| Formula | Case | Theory | Remark | Quadrupole coupling C_Q of ⁷¹Ga [MHz] |
|---|---|---|---|---|
| a-InGaZnO4 model prepared by cooling at 270 K/ps | Ga atom (bonded to 6 O at 1.88 to 2.34 Å), quenched structure 4, no defects | HSE06 on r²SCAN geometries | such values missed their lab check; a learned potential made the glass; the sign means little, as η is near 1 | 25.2 |